Simulation summary

Ta6Mo (001) (space group No. 139), slab thickness = 11.5 Å | WC | theoretical band gap 0.00 eV
YRuAl11 (space group P-1), neutral Al vacancy (next to 10 Al), 26-atom cell | r²SCAN | mean outward relaxation of the nearest neighbours around the defect -0.079 Å | maximum change in position of a host atom 0.216 Å
Mn4Co8ZnIn3 (space group Pm-3m) | MACE-MPA-0 (machine-learned potential) | average volume per atom 13.2 Å³/atom
Sn2Pt2S5Se3 (space group Pm), Sb substituting for S (site 2 of 5), 1 in 10 | HSE06+D3(BJ) | theoretical ε(lowest unoccupied) − ε(highest occupied) 0.000 eV
Ag2SiSTe2 (space group No. 36) | GGA-PBEsol | electron effective mass m* 0.11 m_e
MgPb4Se5 (100) (space group No. 12), slab thickness = 12.2 Å | r²SCAN | theoretical band gap 1.26 eV
HgSb2 (110) (space group No. 141), slab thickness = 6.2 Å | r2SCAN+SOC (remark: doubtful) | mean density of states in a window of roughly ±0.2 eV centred on EF 0.641 states/eV per atom
α-cristobalite GeO2 (space group P41212), (100) surface, 5.0 Å film | GGA-PBEsol | surface energy γ 0.48 J/m2
Ag2GaS3 (space group Cc), As substituting for S (site 3 of 3), 1 in 24 | r2SCAN+D4 | mean density of states in a window of roughly ±0.4 eV centred on EF 0.512 states/eV per atom
LaInOSe2 (100) (space group No. 129), slab thickness = 8.2 Å | BLYP | EA 2.71 eV
WMoS2Se2 (space group P-6m2), neutral Mo-on-W antisite (next to 6 S), 36-atom cell | r2SCAN+D3(BJ) | theoretical ε(lowest unoccupied) − ε(highest occupied) 0.147 eV
2H-niobium diselenide, substitutional N impurity at the Se site, substituted fraction x = 1/16 | HISS (remark: doubtful: the cells may differ in a second way, such as a distortion that only some of them made, so their differences needn't come from the stated change) | mean density of states in a window of roughly ±0.4 eV centred on EF 0.515 states/eV per atom
Cu5Si (pentacopper silicide) (space group No. 189), (10-10)-oriented surface, slab thickness = 15.2 Å | HSE12s | theoretical band gap 0.00 eV
Hf2AlGe4 (space group No. 115) | HISS | compression modulus 114 GPa
HfTa2Si2 (space group No. 127), neutral Si-on-Hf antisite, cell size N_atoms = 40 | r2SCAN+SOC | mean density of states in a window of roughly ±0.4 eV centred on EF 0.293 states/eV per atom
MgAg5Zn (space group No. 123) | N12 | mean density of states in a window of roughly ±0.4 eV centred on EF 0.309 states/eV per atom
WRuGe2 (space group Fm-3m) | GGA-PBEsol | lowest q = 0 optical phonon frequency ν_opt (minus sign if imaginary) 62.99 cm^-1
Zr5Cu2Al (space group No. 139) | PET-MAD-S 1.6 (machine-learned potential) (remark: without LO-TO splitting) | highest-frequency Γ mode without LO–TO splitting 250 cm^-1
Co3Si (311) (space group No. 221), slab thickness = 10.4 Å | r²SCAN (remark: doubtful: the cells may differ in a second way, such as a distortion that only some of them made, so their differences needn't come from the stated change) | surface energy γ 2.02 J/m2
MgScPtCu (space group F-43m), neutral Pt vacancy, 32-atom cell | r2SCAN+D3(BJ) | mean density of states in a window of roughly ±0.4 eV centred on EF 0.541 states/eV per atom
Zr4Ag (space group No. 139), neutral interstitial C atom, cell size N_atoms = 25 | LDA | mean density of states in a window of roughly ±0.4 eV centred on EF 0.979 states/eV per atom
YPd2Au8 (space group No. 12) | r²SCAN | unit-cell parameter a 15.04 Å | lattice parameter b 4.108 Å | length of lattice vector c 6.545 Å | mass density 15.94 g/cc | average nearest-neighbour interatomic distance 2.860 Å | lattice parameter β (conventional cell) 104.7 deg
Nb4NiInC2 (space group No. 187) | GGA-PBEsol | average volume per atom 14.3 Å³/atom
Sc2SbSe (space group No. 187) | LDA | mean density of states in a window of roughly ±0.4 eV centred on EF 0.548 states/eV per atom